| compound | space group | theory | result | observed |
|---|---|---|---|---|
| iron platinum | R-3m | GGA-PBEsol | net magnetization 1.61 μ_B/atom | FePt (L1_0, P4/mmm): saturation moment per atom 1.7 μB (approximate value, magnetometry) |
| Rb2ThF6 | P-62m | r²SCAN | theoretical bandgap energy 7.12 eV | - |